DFT results

According to DFT (r2SCAN), CuPt-ordered InSb<sub>0.5</sub>As<sub>0.5</sub> (R3m, No. 160) ((0001)-plane biaxial strain: -2.4%) (remark: doubtful) has a D(E) averaged from about 0.2 eV below to about 0.2 eV above E<sub>F</sub> of 0.016 states/eV per atom.
According to DFT (PBE), bcc indium metal has a D(E) averaged from about 0.2 eV below to about 0.2 eV above E<sub>F</sub> of 0.473 states/eV per atom, a C<sub>11</sub> of 33.82 GPa, a C<sub>12</sub> of 34.29 GPa and a C<sub>44</sub> of 9.67 GPa.
At the rev-vdW-DF2 level, PtPdTe<sub>2</sub>S<sub>2</sub> (Pm, No. 6) ((001)-plane biaxial strain: +1.6%) shows a D(E) averaged from about 0.2 eV below to about 0.2 eV above E<sub>F</sub> of 0.372 states/eV per atom, a strain energy E<sub>s</sub> of 3.423 meV atom⁻¹ and a ⟨σ<sub>∥</sub>⟩ (tension positive) of 1.672 GPa.
At the DFT (LDA) level, a two-dimensional crystal of CrPTe<sub>4</sub> shows a D(E) averaged from about 0.2 eV below to about 0.2 eV above E<sub>F</sub> of 0.355 states/eV per atom, a spin polarisation of the electronic states near the Fermi level of 31.05 % and a max. atomic spin moment m<sub>s</sub> of 2.684 Bohr magnetons.
At the DFT (PBE) level, Pb<sub>2</sub>SbF (P4/mmm, No. 123) shows a D(E) averaged from about 0.2 eV below to about 0.2 eV above E<sub>F</sub> of 0.303 states/eV per atom and an average Fermi velocity of 5.213 10⁵ m/s.
At the DFT (PBEsol) level, MnVC<sub>2</sub> (Amm2, No. 38) shows a D(E) averaged from about 0.2 eV below to about 0.2 eV above E<sub>F</sub> of 0.748 states/eV per atom, an average Fermi velocity of 2.769 10⁵ m/s, a spin polarisation of the electronic states near the Fermi level of -15.59 % and a max. atomic spin moment m<sub>s</sub> of 0.472 Bohr magnetons.
According to DFT (PBEsol), VWN<sub>2</sub> (P3m1, No. 156) has a D(E) averaged from about 0.2 eV below to about 0.2 eV above E<sub>F</sub> of 0.684 states/eV per atom, an average Fermi velocity of 2.279 10⁵ m/s, a spin polarisation of the electronic states near the Fermi level of 37.26 % and a max. atomic spin moment m<sub>s</sub> of 0.491 Bohr magnetons.
According to rSCAN, AuH (P63mc) has a D(E) averaged from about 0.2 eV below to about 0.2 eV above E<sub>F</sub> of 0.110 states/eV per atom.
According to r²SCAN+rVV10, BiVS2Se2 (P3m1) has a D(E) averaged from about 0.2 eV below to about 0.2 eV above E<sub>F</sub> of 0.377 states/eV per atom, a spin polarisation of the electronic states near the Fermi level of 26.57 % and a max. atomic spin moment m<sub>s</sub> of 1.075 Bohr magnetons.
According to DFT (PBE), α-Sn (Fd-3m) has a D(E) averaged from about 0.2 eV below to about 0.2 eV above E<sub>F</sub> of 0.060 states/eV per atom.
At the DFT (PBEsol) level, ZrTi3Si3Ge (Pm) (+0.75% biaxial strain in the (010) plane) shows a D(E) averaged from about 0.2 eV below to about 0.2 eV above E<sub>F</sub> of 0.312 states/eV per atom, a strain energy E<sub>s</sub> of 1.468 meV atom⁻¹ and a ⟨σ<sub>∥</sub>⟩ (tension positive) of 1.968 GPa.
According to DFT (r2SCAN), ZrMoS<sub>4</sub> (P-6m2, No. 187) (uniaxially strained by +1.5% along [11-20]) (remark: doubtful) has a D(E) averaged from about 0.2 eV below to about 0.2 eV above E<sub>F</sub> of 0.137 states/eV per atom.
According to optB88-vdW, MgIrP<sub>2</sub> (R3m, No. 160) has a D(E) averaged from about 0.2 eV below to about 0.2 eV above E<sub>F</sub> of 0.499 states/eV per atom and an average Fermi velocity of 4.936 10⁵ m/s.
According to MS2, CuPt-ordered Ga2AsSb (R3m) (at 6 GPa) has a D(E) averaged from about 0.2 eV below to about 0.2 eV above E<sub>F</sub> of 0.009 states/eV per atom.
At the AM05 level, orthorhombic platinum monosilicide (Pnma, No. 62) ((001)-plane biaxial strain: +1.5%) shows a D(E) averaged from about 0.2 eV below to about 0.2 eV above E<sub>F</sub> of 0.239 states/eV per atom.
At the TPSS level, MoWP3N (Cm) shows a D(E) averaged from about 0.2 eV below to about 0.2 eV above E<sub>F</sub> of 0.179 states/eV per atom.
At the PW91 level, TaSnS<sub>2</sub> (P6<sub>3</sub>/mmc, No. 194) shows a D(E) averaged from about 0.2 eV below to about 0.2 eV above E<sub>F</sub> of 0.337 states/eV per atom.
According to MS2, SrBeTiPb2 (P4/nmm) (remark: doubtful) has a D(E) averaged from about 0.2 eV below to about 0.2 eV above E<sub>F</sub> of 0.464 states/eV per atom and a max. atomic spin moment m<sub>s</sub> of 1.295 Bohr magnetons.
According to revPBE, TiNbO<sub>4</sub> (P-4m2, No. 115) has a D(E) averaged from about 0.2 eV below to about 0.2 eV above E<sub>F</sub> of 0.676 states/eV per atom, a spin polarisation of the electronic states near the Fermi level of 91.66 % and a max. atomic spin moment m<sub>s</sub> of 0.479 Bohr magnetons.
At the PBE+rVV10L+U level, BiTiO<sub>3</sub> (Pm-3m, No. 221) (2 GPa) shows a D(E) averaged from about 0.2 eV below to about 0.2 eV above E<sub>F</sub> of 0.453 states/eV per atom.
At the DFT (PBEsol) level, InBSeF<sub>4</sub> (F-43m, No. 216) shows a D(E) averaged from about 0.2 eV below to about 0.2 eV above E<sub>F</sub> of 0.084 states/eV per atom.
At the WC level, MnCo<sub>3</sub> (Pm-3m, No. 221) (remark: not the ground state; doubtful) shows a D(E) averaged from about 0.2 eV below to about 0.2 eV above E<sub>F</sub> of 1.928 states/eV per atom and an average Fermi velocity of 2.206 10⁵ m/s.
At the GFN1-xTB (tight binding) level, copper dichloride (Fm-3m, No. 225) shows a D(E) averaged from about 0.2 eV below to about 0.2 eV above E<sub>F</sub> of 2.672 states/eV per atom and an average Fermi velocity of 0.674 10⁵ m/s.
According to rSCAN, ScRuPd (Imma, No. 74) has a D(E) averaged from about 0.2 eV below to about 0.2 eV above E<sub>F</sub> of 0.707 states/eV per atom.